Calculated properties

Task: estimate the r2SCAN ΔSCF on r2SCAN+rVV10 geometries result for an O atom (bonded to C) of intact adsorbed CO on fluorinated monoclinic HfO2(001), with 7.6 bridging F per nm² (coverage 0.95 per nm²) (remark: its lab check passed, but had no case like this; one of several forms of this termination; the surface is metastable, as it has a lower form).
Answer: initial-state O 1s chemical shift referenced to the substrate signal 3.33 eV

Task: estimate the r2SCAN ΔSCF result for Pd on Mg's site in MgO in Fm-3m (charge +2, atom: O with 1 Pd at 2.03 Å and 5 Mg at 2.14 to 2.25 Å, 2.0 Å from the defect) (remark: such values missed their lab check).
Answer: initial-state component of the oxygen 1s XPS chemical shift, referenced to the defect-free host 2.23 eV